When In [I4/mmm] is calculated with HSE12, the D(E) averaged from about 0.2 eV below to about 0.2 eV above E_F is 0.343 states/eV per atom and the average band velocity magnitude at E_F is 19.04 10⁵ m/s. When NiPd2CuSn4 [C2/m] is calculated with HSE06, the D(E) averaged from about 0.2 eV below to about 0.2 eV above E_F is 0.304 states/eV per atom. When PbCoCu2Se4 [No. 121] is calculated with r2SCAN, the D(E) averaged from about 0.2 eV below to about 0.2 eV above E_F is 0.335 states/eV per atom, the spin polarization near E_F is 22.01 % and the highest spin magnetic moment among all atomic sites is 2.232 μB. In experiments on CrS (monoclinic, C2/c), the ordered moment is 3.4 μB (for Cr, neutron diffraction). When CrS [No. 194] is calculated with HSE06, the D(E) averaged from about 0.2 eV below to about 0.2 eV above E_F is 0.448 states/eV per atom and the highest spin magnetic moment among all atomic sites is 3.009 μB.